Computed values

Task: estimate the r2SCAN+rVV10 result for the band of the Si-H stretch of SiH3 bonded to Si (the lower in wavenumber of 2 such; one mode per cell) at the reacting site after the step Si2H6(g) → Si2H5* + H* (at the two atoms of one dimer (bare Si and bare C)) on clean (2 × 1) Si(001) surface (2.4 nm² supercell) (remark: the product may have lower forms).
Answer: d$_{avg}$ of the bonds involved in the stretching mode 1.501 angstrom and Cartesian spring constant between the bonded atoms along the internuclear axis 14.5 eV/Å²

Task: estimate the rev-vdW-DF2 result for the band of the antisymmetric Si-O stretch of O bonded to Hf and two Si (the lower in wavenumber of 2 such; one mode per cell) at the reacting site after the step HfCl4 → HfCl3* + Cl* on bare α-quartz SiO2(0001), closed by siloxane bridges (1.4 nm² supercell) (remark: the product may have lower forms).
Answer: d$_{avg}$ of the bonds involved in the stretching mode 1.643 angstrom

Q: What does DFT (PBEsol) give for the band of the antisymmetric N-H stretch of weakly hydrogen-bonded NH2 bonded to Si (2 modes per cell) at the reacting site before the step N-H* + SiH3(NiPr2) → N-SiH3* + HNiPr2 on β-Si$_3$N$_4$(0001) (NH$_2$: 6.0 nm⁻², NH: 6.0 nm⁻²) (1.5 nm² supercell)?
A: The d$_{avg}$ of the bonds involved in the stretching mode is 1.023 angstrom.